{"compound": "cubic CoSi2 (110) with a cubic LaAlO3 (110) overlayer", "method": "r2SCAN+rVV10", "remark": "this method missed its lab check", "bulk-crystal DC dielectric constant of the film material in the thickness direction": 29.5, "ion-clamped dielectric constant of the film's bulk crystal perpendicular to the film plane": 4.48}
{"compound": "hexagonal Co (0001) with a hexagonal BN (0001) overlayer", "method": "r2SCAN+rVV10", "remark": "this method missed its lab check", "bulk-crystal DC dielectric constant of the film material in the thickness direction": 3.34, "ion-clamped dielectric constant of the film's bulk crystal perpendicular to the film plane": 2.77}
{"compound": "body-centered cubic Mo (100) with a monoclinic HfZrO4 (001) overlayer", "method": "r2SCAN+rVV10", "remark": "this method missed its lab check", "bulk-crystal DC dielectric constant of the film material in the thickness direction": 19.9, "ion-clamped dielectric constant of the film's bulk crystal perpendicular to the film plane": 4.82}
{"compound": "1L WSe2 with a monoclinic Al2O3 (100) overlayer", "method": "r2SCAN+rVV10", "remark": "this method missed its lab check", "bulk-crystal DC dielectric constant of the film material in the thickness direction": 8.03, "ion-clamped dielectric constant of the film's bulk crystal perpendicular to the film plane": 3.01}
{"compound": "hexagonal MoN (10-10) with an antiferroelectric PbZrO3 (001) (distorted by relaxation) overlayer", "method": "r2SCAN+rVV10", "remark": "this method missed its lab check", "bulk-crystal DC dielectric constant of the film material in the thickness direction": 89.1, "ion-clamped dielectric constant of the film's bulk crystal perpendicular to the film plane": 5.72}
{"compound": "hexagonal Co (10-11) with an orthorhombic YAlO3 (110) overlayer", "method": "r2SCAN+rVV10", "remark": "this method missed its lab check", "bulk-crystal DC dielectric constant of the film material in the thickness direction": 16.0, "ion-clamped dielectric constant of the film's bulk crystal perpendicular to the film plane": 3.86}
{"compound": "fcc Cu (100) with an antiferroelectric PbZrO3 (001) (distorted by relaxation) overlayer", "method": "r2SCAN+rVV10", "remark": "this method missed its lab check", "bulk-crystal DC dielectric constant of the film material in the thickness direction": 89.1, "ion-clamped dielectric constant of the film's bulk crystal perpendicular to the film plane": 5.72}
{"compound": "face-centered cubic Rh (110) with a pyrochlore-type La2Zr2O7 (110) overlayer", "method": "r2SCAN+rVV10", "remark": "this method missed its lab check", "bulk-crystal DC dielectric constant of the film material in the thickness direction": 28.1, "ion-clamped dielectric constant of the film's bulk crystal perpendicular to the film plane": 4.48}
{"compound": "fcc Cu (111) with a rhombohedral Ga2O3 (0001) overlayer", "method": "r2SCAN+rVV10", "remark": "this method missed its lab check", "bulk-crystal DC dielectric constant of the film material in the thickness direction": 17.9, "ion-clamped dielectric constant of the film's bulk crystal perpendicular to the film plane": 3.95}
{"compound": "3C-Ag (111) with a cubic La2Hf2O7 (110) overlayer", "method": "r2SCAN+rVV10", "remark": "this method missed its lab check", "bulk-crystal DC dielectric constant of the film material in the thickness direction": 24.9, "ion-clamped dielectric constant of the film's bulk crystal perpendicular to the film plane": 4.33}
{"compound": "hexagonal Ru (0001) with a cubic ZrO2 (111) (distorted by relaxation) overlayer", "method": "r2SCAN+rVV10", "remark": "this method missed its lab check", "bulk-crystal DC dielectric constant of the film material in the thickness direction": 37.8, "ion-clamped dielectric constant of the film's bulk crystal perpendicular to the film plane": 5.33}
{"compound": "cubic VN (100) with a tetragonal MgF2 (110) overlayer", "method": "r2SCAN+rVV10", "remark": "this method missed its lab check", "bulk-crystal DC dielectric constant of the film material in the thickness direction": 5.29, "ion-clamped dielectric constant of the film's bulk crystal perpendicular to the film plane": 1.96}